| Compound | System | Method | Remark | Result |
|---|---|---|---|---|
| Mo native oxide, modeled as a-MoO$_3$ with 4.1 OH/nm² | reaction Hf(MeCp)2Me2 → HfC13H17* + CH3* (Hf(MeCp)2Me2 = dimethylbis(methylcyclopentadienyl)hafnium), 1.46 nm² supercell | r2SCAN+rVV10 | its electronic state is in doubt; one patch of a glass that a learned potential made | transition-state Bader charge of the reacting Hf atom 2.13 e; transition-state Bader charge of the reacting C atom -0.12 e |
| bare Ru(0001) | reaction HfCl4 → HfCl3* + Cl* at a full inhibitor layer of 1,3-diisopropylimidazol-2-ylidene (bound by IiPr → C9H15N2* + ½ H2; 1.9 per nm²), 1.57 nm² cell | r2SCAN+rVV10 | an unconfirmed saddle; the inhibitors move aside, over an unknown barrier | transition-state Bader charge of the reacting Hf atom 1.99 e; transition-state Bader charge of the reacting Cl atom -0.58 e |